formula & system & method & remark & desorption energy of the gaseous product [eV] \\
\hline
β-Si3N4(0001) with NH2 and NH coverages of 6.0 and 6.0 nm⁻² & etch step (*N)SiF3 + CHF3(g) → *N(CHF2) + SiF4(g) (CHF3 breaking the last Si-N back bond; once the site has reacted with 2 HF), cell area 1.50 nm² & HSE06-D3(BJ)//r2SCAN+rVV10 with a ωB97M-V cluster correction & not checked against measurements; a better way to the gas may need less & 0.38 \\